r2SCAN (Freysoldt) predicts that AlGaN:Si (Al content 30%, Si concentration 10^19.5 cm⁻³, T_growth = 1300 °C, Δμ(N) = −1 eV) has a log10 of the free electrons per cm³ of 19.50, a log10 of the cation vacancies per cm³, bound ones included of 15.46 and a supersaturation of the donor of 0.0654 eV.

HSE (32% exact exchange) defect energies with charge neutrality gives AlGaN:Si (Al content 85%, Si concentration 10^17.5 cm⁻³, T_growth = 1300 °C, Δμ(N) = −1 eV) a log10 of the free electrons per cm³ of 17.25, a log10 of the fixed negative charges per cm³ of 16.78 and a supersaturation of the donor of -0.135 eV.

r2SCAN (Freysoldt) gives AlGaN:Si (Al content 38%, Si concentration 10^18 cm⁻³, T_growth = 1300 °C, Δμ(N) = −1 eV) a log10 of the free electrons per cm³ of 17.84, a log10 of the cation vacancies per cm³, bound ones included of 8.294 and a supersaturation of the donor of -0.797 eV.